Calculated properties

When PtAsTe (Pmn2₁, orthorhombic) is calculated with DFT (r2SCAN), the density of states N(E) averaged over approximately EF ± 0.2 eV is 0.498 states/eV per atom.
When ScZrIn (I4mm) is calculated with AM05, the density of states N(E) averaged over approximately EF ± 0.2 eV is 0.689 states/eV per atom and the mean Fermi velocity ⟨vF⟩ is 3.752 10⁵ m/s.
We ran mBEEF on LaIr (Cmcm, orthorhombic) and found that its density of states N(E) averaged over approximately EF ± 0.2 eV is 0.292 states/eV per atom and its mean Fermi velocity ⟨vF⟩ is 2.664 10⁵ m/s.
We ran HSEsol on Y4SiGeS2 (I-4m2) (remark: doubtful: the average over energy may be far from the value at the Fermi level itself, and can even change the other way) and found that its density of states N(E) averaged over approximately EF ± 0.2 eV is 0.130 states/eV per atom.
We ran optPBE-vdW on Hf₄VRu (P4/mmm, tetragonal) (remark: not the ground state) and found that its density of states N(E) averaged over approximately EF ± 0.2 eV is 1.248 states/eV per atom, its degree of spin polarisation around EF is 0.66 % and its highest spin moment of any atom is 1.641 μB.
We ran r2SCAN+SOC on RePt₃ (I4/mmm, tetragonal) and found that its density of states N(E) averaged over approximately EF ± 0.2 eV is 0.674 states/eV per atom and its mean Fermi velocity ⟨vF⟩ is 4.886 10⁵ m/s.
When BaCaIr2Ge6 (Amm2) (at 3 GPa) is calculated with DFT (r2SCAN), the density of states N(E) averaged over approximately EF ± 0.2 eV is 0.355 states/eV per atom.
We ran DFT (r2SCAN) on Hf₂GaPb₃ (P-4m2, tetragonal) (at 3 GPa) and found that its density of states N(E) averaged over approximately EF ± 0.2 eV is 0.572 states/eV per atom.
We ran optB86b-vdW on Ir2CuZn3 (Cmmm) (on the lattice of Ir2AuZn3) and found that its density of states N(E) averaged over approximately EF ± 0.2 eV is 0.214 states/eV per atom.
We ran r2SCAN+SOC on Ba₂ScO₃ (Immm, orthorhombic) and found that its density of states N(E) averaged over approximately EF ± 0.2 eV is 0.122 states/eV per atom.
We ran optB88-vdW on AuAl (Pm-3m, cubic) (on the lattice of PdAl) and found that its density of states N(E) averaged over approximately EF ± 0.2 eV is 0.304 states/eV per atom and its mean Fermi velocity ⟨vF⟩ is 10.65 10⁵ m/s.
We ran LDA (VWN) on Cu₂NiCo (P4/mmm, tetragonal) and found that its density of states N(E) averaged over approximately EF ± 0.2 eV is 1.575 states/eV per atom, its mean Fermi velocity ⟨vF⟩ is 1.914 10⁵ m/s, its degree of spin polarisation around EF is -75.69 % and its highest spin moment of any atom is 1.555 μB.
When WNb₂CN₂ (Amm2, orthorhombic) is calculated with DFT (r2SCAN), the density of states N(E) averaged over approximately EF ± 0.2 eV is 0.097 states/eV per atom.
We ran DFT (PBEsol) on BaSrAu₄ (Immm, orthorhombic) and found that its density of states N(E) averaged over approximately EF ± 0.2 eV is 0.308 states/eV per atom, its Hill-averaged shear modulus GH is 19.37 GPa, its aggregate Young's modulus Y (VRH) is 52.14 GPa, its νH is 0.346, its vL (polycrystal) is 2.756 km/s and its polycrystalline transverse sound velocity is 1.338 km/s.
We ran SG4 on Mo2C (P-3m1) (on the lattice of Ta2C) and found that its density of states N(E) averaged over approximately EF ± 0.2 eV is 0.608 states/eV per atom, its mean Fermi velocity ⟨vF⟩ is 5.333 10⁵ m/s, its isotropically averaged Drude plasma energy is 6.021 eV, its intraband plasma energy for polarisation parallel to the basal plane is 5.682 eV, its ωp ∥ c is 6.647 eV and its ⟨ρλ⟩ (orientational average) is 7.938 10⁻¹⁶ Ω m².
When Pt₃Au (Cmmm, orthorhombic) is calculated with hybrid DFT (HSE06), the density of states N(E) averaged over approximately EF ± 0.2 eV is 0.749 states/eV per atom.
When Al₄AsSe₃ (I4/mmm, tetragonal) is calculated with DFT (PBEsol), the density of states N(E) averaged over approximately EF ± 0.2 eV is 0.312 states/eV per atom, the Hill-averaged shear modulus GH is 36.12 GPa, the aggregate Young's modulus Y (VRH) is 93.77 GPa, the c11 is 156.8 GPa, the c12 is 39.57 GPa and the c13 is 39.14 GPa.
We ran DFT (PBEsol) on W₃Cr₅ (P4/mmm, tetragonal) and found that its density of states N(E) averaged over approximately EF ± 0.2 eV is 0.616 states/eV per atom.
When WVS₃Se (P3m1, trigonal) (+1.5% biaxial strain in the (0001) plane) is calculated with MS2, the density of states N(E) averaged over approximately EF ± 0.2 eV is 0.239 states/eV per atom, the degree of spin polarisation around EF is -36.02 % and the highest spin moment of any atom is 1.019 μB.
When Nb2W3Ta4 (P-3m1) is calculated with DFT (LDA), the density of states N(E) averaged over approximately EF ± 0.2 eV is 0.944 states/eV per atom.
We ran hybrid DFT (HSE06) on Sc₂SeS (R3m, rhombohedral) and found that its density of states N(E) averaged over approximately EF ± 0.2 eV is 0.132 states/eV per atom.
We ran DFT (PBEsol) on TiAu₅ (Cmmm, orthorhombic) (at 20 GPa) and found that its density of states N(E) averaged over approximately EF ± 0.2 eV is 0.711 states/eV per atom, its degree of spin polarisation around EF is 23.07 % and its highest spin moment of any atom is 0.406 μB.
When TiSnS₃Se (Cm, monoclinic) is calculated with rVV10, the density of states N(E) averaged over approximately EF ± 0.2 eV is 0.214 states/eV per atom.
When NbAuAl₂ (P4/mmm, tetragonal) is calculated with DFT (PBEsol), the density of states N(E) averaged over approximately EF ± 0.2 eV is 0.349 states/eV per atom, the mean Fermi velocity ⟨vF⟩ is 4.827 10⁵ m/s, the Hill-averaged shear modulus GH is 71.45 GPa, the aggregate Young's modulus Y (VRH) is 185.9 GPa, the c11 is 232.8 GPa and the c12 is 135.6 GPa.
We ran r2SCAN+SOC on HfTaNbC₂ (Imm2, orthorhombic) (+2% biaxial strain in the (001) plane) and found that its density of states N(E) averaged over approximately EF ± 0.2 eV is 0.309 states/eV per atom.
When Zr₂N (I4₁/amd, tetragonal) is calculated with DFT (PBEsol), the density of states N(E) averaged over approximately EF ± 0.2 eV is 0.409 states/eV per atom, the isotropically averaged Drude plasma energy is 3.222 eV, the intraband plasma energy for polarisation parallel to the basal plane is 3.196 eV, the ωp ∥ c is 3.272 eV, the ⟨ρλ⟩ (orientational average) is 20.49 10⁻¹⁶ Ω m² and the in-plane ρ0 × λ (⊥ c) is 19.57 10⁻¹⁶ Ω m².
We ran hybrid DFT (HSE06) on Ni₂AuCd (P4/mmm, tetragonal) (-1% uniaxial strain along [100]) and found that its density of states N(E) averaged over approximately EF ± 0.2 eV is 0.384 states/eV per atom, its mean Fermi velocity ⟨vF⟩ is 6.368 10⁵ m/s, its total energy per atom referenced to zero strain is 0.328 meV/atom and its σ_uniaxial (tensile > 0) is -0.852 GPa.
When In₂Ga₂N₃As (Pmm2, orthorhombic) (+3.6% biaxial strain in the (010) plane, other dimensions held) is calculated with HSE03, the density of states N(E) averaged over approximately EF ± 0.2 eV is 0.091 states/eV per atom, the total energy per atom referenced to zero strain is 34.23 meV/atom and the average in-plane normal stress (+ tensile, − compressive) is 8.870 GPa.
When LaYGa₂ (P4/mmm, tetragonal) is calculated with HISS, the density of states N(E) averaged over approximately EF ± 0.2 eV is 0.376 states/eV per atom, the mean Fermi velocity ⟨vF⟩ is 6.057 10⁵ m/s, the Hill-averaged shear modulus GH is 37.86 GPa, the aggregate Young's modulus Y (VRH) is 94.65 GPa, the c11 is 89.10 GPa and the c12 is 51.82 GPa.
We ran MS2 on HfMo₂N (Cmmm, orthorhombic) (on the lattice of HfTi2N) and found that its density of states N(E) averaged over approximately EF ± 0.2 eV is 0.802 states/eV per atom and its mean Fermi velocity ⟨vF⟩ is 3.322 10⁵ m/s.
When Ta₂NbAsP₂ (Amm2, orthorhombic) is calculated with DFT (r2SCAN), the density of states N(E) averaged over approximately EF ± 0.2 eV is 0.160 states/eV per atom.
We ran DFT (r2SCAN) on AuCu₂SbS₄ (I-42m, tetragonal) (-1% uniaxial strain along [001]) and found that its density of states N(E) averaged over approximately EF ± 0.2 eV is 0.083 states/eV per atom, its total energy per atom referenced to zero strain is 0.249 meV/atom and its σ_uniaxial (tensile > 0) is -0.413 GPa.